DFT results

Q: What does r2SCAN+rVV10 give for the (130) surface of Pb12Bi2Se15 (space group I4/m)?
A: The valence band maximum below the vacuum level is 4.72 eV.

Task: estimate the r2SCAN+rVV10 result for K3V5O14 (space group P-1).
Answer: mass density 3.00 g/cm3, energy relative to the most stable decomposition products 41 meV atom⁻¹ and cohesive energy of the solid 5.59 eV/atom

Task: estimate the G₀W₀@r2SCAN result for Cu3Si (space group I4/mmm) (start: r²SCAN).
Answer: G0W0 electron lifetime at 2 eV 13.2 fs, G0W0 electron inelastic scattering length at 2 eV 14.1 nm, G0W0 hole lifetime at 2 eV 18.6 fs, hole IMFP at 2 eV (G0W0) 9.3 nm and G0W0 electron inelastic scattering length at 5 eV 3.6 nm

Q: What does r2SCAN+rVV10 give for InSn4Sb7 (space group P-3m1)?
A: The photon-energy span of the hyperbolic band is 0.00 eV, the chroma in the L*a*b* color space is 1, the color coordinate L* is 94, the a* (redness/greenness) is 0.00, the CIELAB yellow-blue coordinate b* is -1 and the lowest plasma energy E_p over electric-field directions is 6.38 eV.

Task: estimate the linear response in r2SCAN result for ZrTi6N7 (space group R-3) (spin-orbit: if heavy).
Answer: EPC constant λ 0.59

Task: estimate the r2SCAN result for CsRbLa2Si2O8 (space group P21).
Answer: average volume per atom 15.0 Å3/atom

Task: estimate the rev-vdW-DF2 result for Ba3BiC3H3TeIF6 (space group P3).
Answer: average volume per atom 18.9 Å3/atom

Q: What does r2SCAN give for CaPt2Be2 (space group I4/mmm)?
A: The average volume per atom is 15.7 Å3/atom.